| Compound | Space group | Case | Functional | Remark | Surface energy [J/m2] |
|---|---|---|---|---|---|
| germanium dioxide | C2/m, monoclinic | (001)-oriented surface, 19.6 Å thick | MACE-MPA-0 (machine-learned potential) | - | 0.56 |
| CsBi2F7 | Cmmm, orthorhombic | (100)-oriented surface, 3.6 Å thick | PBEsol | - | 0.26 |
| Mn4ZnGaC2 | P-6m2, hexagonal | (11-20)-oriented surface, 5.7 Å thick | PBEsol | - | 2.32 |
| In5S7 | C2/m | (110) surface, 7.2 Å film | r2SCAN | - | 0.45 |
| MgZnGa | C2/m, monoclinic | (001)-oriented surface, 14.8 Å thick | PET-MAD-S 1.6 (machine-learned potential) | - | 0.76 |
| Pb3Sn3SeTe5 | P2/m, monoclinic | (110)-oriented surface, 3.9 Å thick | MACE-MPA-0 (machine-learned potential) | - | 0.32 |
| CaLaAgTe3 | P21/m, monoclinic | (110)-oriented surface, 7.7 Å thick | HSE06 | doubtful: it includes the strain energy of another functional's geometry | 0.49 |
| MgHgTe2 | P3m1, trigonal | (11-20)-oriented surface, 4.6 Å thick | HSE06 | - | 0.18 |
| PtPdSi4 | R-3m, rhombohedral | (11-20)-oriented surface, 4.1 Å thick | SevenNet-0 (machine-learned potential) | - | 0.73 |
| Zr5Se4 | I4/m, tetragonal | (001)-oriented surface, 5.4 Å thick | r2SCAN | - | 1.18 |
| U2TlSe6 | Immm, orthorhombic | (100)-oriented surface, 3.9 Å thick | r2SCAN | - | 0.59 |
| Sc6MnAs2 | P-62m | (10-10) surface, 18.7 Å film | HISS | doubtful: it includes the strain energy of another functional's geometry | 1.01 |